Computed values

compound & case & method & remark & result \\
\hline
Ru(0001) under a methylated silica monolayer that faces it with 2 metal-bound oxygens and 2 hydroxyl groups per Si8O12 cell & as a model for low-κ dielectrics & r2SCAN+rVV10 & an idealized interface & shortest Ru-H distance 2.55 Å; shortest Ru-O distance 2.15 Å; shortest Ru-Si distance 3.25 Å; work function including the monolayer's own dipole 3.19 eV; Bader charge of the monolayer per cell -1.34 e \\
gaseous RuH2(CO)⁻ & doublet, anion of: carbonyldihydridoruthenium & ωB97X-D3(BJ) & - & shortest Ru-H distance (center to ligand) 1.577 Å; longest Ru-H distance (center to ligand) 1.820 Å; Ru-C distance 1.813 Å; smallest C-Ru-H angle 82 degrees; largest C-Ru-H angle 174 degrees; H-Ru-H angle 104 degrees \\